low-density amorphous InGaZnO4 (5.24 g/cm³), In atom (bonded to 5 O and 1 H; to 5 O without the defect; 1.96 Å from the defect) at interstitial H (charge -1; as H on metal; nearest metals Ga at 1.6 Å, In at 2.0 Å, Ga at 2.9 Å, Ga at 3.1 Å and Ga at 3.1 Å) by r2SCAN (remark: such values missed their lab check, which had only other elements; a learned potential made the glass; usually not the lowest form at this charge; the sign means little, as η is near 1) => indium-115 quadrupolar coupling C_Q 110 MHz, electric field gradient asymmetry parameter 0.91